Simulation summary

HSE06 gives Sr substituting for K in K2CN2 (C2/m) (1 in 14) (remark: doubtful: the cell isn't fully relaxed) a substitution energy of 1.0 eV.

HSE06 gives Tl on the Al site (Tl<sub>Al</sub>) in Al<sub>2</sub>CNb<sub>3</sub> (P4<sub>1</sub>32) (1 in 8) (remark: doubtful: it includes the strain energy of another functional's geometry) a substitution energy of 1.7 eV.

HSE06 gives Sb on the As site (Sb<sub>As</sub>) in ordered In<sub>0.25</sub>Ga<sub>0.75</sub>P<sub>0.75</sub>As<sub>0.25</sub> (R3m) (1 in 4) (remark: doubtful: it includes the strain energy of another functional's geometry) a substitution energy of 1.1 eV.

r2SCAN+D3(BJ) gives Lu substituting for Hf (site 1 of 2) in HfSnS4 (P3m1) (1 in 6) (remark: doubtful) a substitution energy of 0.6 eV.